C$_{30}$H$_{30}$Fe$_{2}$N$_{6}$O$_{11}$ (space group No. 5) by r²SCAN+rVV10 => mean Bader basin volume (N) 12.4 Å³, mean Bader basin volume (H) 6.3 Å³, mean Bader basin volume (Fe) 8.2 Å³, mean Bader basin volume (C) 9.7 Å³, mean Bader basin volume (O) 16.8 Å³